Calculated properties

monolayer GaSe-type AlSe on a polar monolayer of CuInP2Se6 (√3×√3 on 1×1 cells, rotated by 30°, the polar layer strained to fit, as the polar layer's dipole switches from away from GaSe-type AlSe to toward it) was studied in HSE06 on r2SCAN+rVV10 geometries (remark: not checked against measurements), where its change in the valence band offset (GaSe-type AlSe's edge minus the polar layer's) equals -0.316 eV, its change in the conduction band offset (GaSe-type AlSe's edge minus the polar layer's) equals -0.486 eV and its change in the mean electrostatic potential at GaSe-type AlSe's atoms relative to the polar layer's equals 0.339 V.